DFT results

We ran DFT-r2SCAN on Y$_{2}$SiO$_{4}$S (Pbcm, orthorhombic) and found that its sulfur 3p occupation number per atom is 4.8 and its S 3p-band center vs. VBM (occupied states) is -2.00 eV. When La3PdC (C2/m) is calculated with DFT-r2SCAN, the real relative permittivity (n² − k²) at 633 nm is 0.28 and the Im(ε) at 633 nm is 17. We ran DFT-r2SCAN on Al$_{3}$FeSc$_{2}$ (P6$_{3}$/mmc, hexagonal) and found that its magnetic moment per atom is 0.00 Bohr magnetons per atom. When ordered SrSe$_{0.25}$S$_{0.75}$ (Pm-3m, cubic) is calculated with r²SCAN+SOC, the linear spin-splitting coefficient of the conduction band is 0.00 eV Å. We ran r²SCAN+U on CoGeTeO$_{6}$ (P-31c, trigonal) and found that its electron effective mass in the ab plane is 0.33 m0 and its electron effective mass m$_{e}$* along the c direction is 0.43 m0. We ran DFT-r2SCAN on ordered ZrSb$_{0.5}$As$_{0.5}$ (P6$_{3}$/mmc, hexagonal) and found that its zirconium 4d density of states at the Fermi energy per eV per zirconium atom is 0.50, its antimony 5s density of states at the Fermi energy per eV per antimony atom is 0.005, its antimony 5p density of states at the Fermi energy per eV per antimony atom is 0.039, its arsenic 4s density of states at the Fermi energy per eV per arsenic atom is 0.001 and its arsenic 4p density of states at the Fermi energy per eV per arsenic atom is 0.024. When Zn$_{2}$NiSc$_{3}$ (P4/mmm, tetragonal) is calculated with DFT-r2SCAN, the electric field gradient V$_{zz}$ at Ni is -0.25 ×10²¹ V/m², the electric field gradient asymmetry η at the nickel nucleus is 0.00, the magnitude of e²qQ/h at the Ni site is 0.993 MHz, the highest nuclear quadrupole resonance frequency of nickel is 0.497 MHz, the electric field gradient V$_{zz}$ at Zn is -0.10 ×10²¹ V/m² and the electric field gradient asymmetry η at the zinc nucleus is 0.00. When WCrPt6 (P4/mmm) is calculated with DFT-r2SCAN, the elastic stiffness C11 is 349 GPa, the elastic stiffness C12 is 208 GPa, the elastic stiffness C13 is 212 GPa, the elastic stiffness C33 is 348 GPa, the elastic stiffness C44 is 132 GPa and the elastic stiffness C66 is 141 GPa. We ran DFT-r2SCAN on Al$_{2}$Sr$_{3}$Ge$_{2}$ (Immm, orthorhombic) and found that its ⟨V$_{Bader}$⟩(Sr) is 21.9 Å3, its ⟨V$_{Bader}$⟩(Al) is 21.9 Å3 and its ⟨V$_{Bader}$⟩(Ge) is 44.5 Å3. When Zr2Ru3Sb2 (R3m) is calculated with r²SCAN+SOC, the energy separation between the VBM and the split-off band is 0.11 eV, the magnitude of the valence-band spin splitting is 0.00 meV, the valence-band spin-splitting constant is 0.05 eV Å and the conduction-band spin splitting is 17 meV. We ran GW (G₀W₀@r²SCAN) on Ca2CrN3 (P-1) and found that its calculated minimum direct band gap is 1.88 eV, its renormalisation factor Z at the valence-band maximum is 0.71 and its quasiparticle renormalization factor Z at the CBM is 0.73. We ran DFT-r2SCAN on GaYTeO$_{6}$ (P-31c, trigonal) and found that its electric field gradient V$_{zz}$ at Y is -3.58 ×10²¹ V/m², its electric field gradient asymmetry η at the yttrium nucleus is 0.00, its electric field gradient V$_{zz}$ at Ga is 1.86 ×10²¹ V/m², its electric field gradient asymmetry η at the gallium nucleus is 0.00, its magnitude of e²qQ/h at the Ga site is 7.69 MHz and its highest nuclear quadrupole resonance frequency of gallium is 3.84 MHz.